We ran r2SCAN meta-GGA on ordered MgAl$_{1.5}$In$_{0.5}$Te$_{4}$ [Pm, no. 6] and found that its mean electron effective mass is 0.21 electron masses.

We ran HSEsol on the Ta-Ir-Al-Pb compound Ta$_{4}$Ir$_{4}$Al$_{7}$Pb [C2/m, no. 12] (pair in the far arrangement) (remark: doubtful: it includes the strain energy of another functional's geometry) and found that its interaction energy of the pair (negative for attraction) is 0.009 eV.

When the (001) surface plane of Ni$_{8}$Sb (nickel antimonide) [I4/mmm, no. 139] (t$_{film}$ = 3.6 Å) is calculated with HSE06 hybrid DFT (remark: doubtful: it includes the strain energy of another functional's geometry), the surface energy is 1.3 J/m².

We ran r2SCAN+rVV10 on substitutional Nb on the vanadium site (Nb$_{V}$) (6-fold site) in V-Ni compound V$_{7}$Ni$_{6}$ [R$\bar{3}$m, no. 166] (on 1 of 28 sublattice sites) and found that its density of states within about 0.4 eV of the Fermi level is 1.158 states/eV per atom.

We ran HSE06 hybrid DFT on rubidium hydrogen sulfide(010) [P2$_{1}$/m, no. 11] (t$_{film}$ = 15.1 Å) and found that its calculated band gap is 3.9 eV.

We ran r2SCAN meta-GGA on Ca3Zn2Ga [P4/mmm] and found that its volume is 24 Å³ per atom.

When substitutional Te on the Se site (Te$_{Se}$) (4-fold site) in lanthanum sesquiselenide [P2$_{1}$/m, no. 11] (on 1 of 24 sublattice sites) is calculated with HSE06 hybrid DFT, the calculated widest gap near the Fermi level is 1.311 eV and the calculated gap between filled and empty levels is 1.311 eV. In experiments on undoped La2Se3 (I-43d), the band gap is 2.3 eV.

When TiNi$_{3}$Si$_{4}$ (titanium nickel silicide) [Pmc2$_{1}$, no. 26] is calculated with r2SCAN meta-GGA, the formation energy is -0.4 eV per atom.